Within HSE06, Be substituting for Ag in L12 Pt3Ag (Pm-3m) (1 in 8) (remark: doubtful: it includes the strain energy of another functional's geometry) is found to have a substitution energy of -1.24 eV.

Te replacing P in Sc₂HfP₂ (P4/mbm) (site fraction 1/16) was studied in HSE06 (remark: doubtful: it includes the strain energy of another functional's geometry), where its substitution energy equals 1.64 eV.